Calculated properties

[DFT-LDA] WNb2 [P-3m1, trigonal], +1% biaxial strain in the (0001) plane: V/N = 17 Å³/atom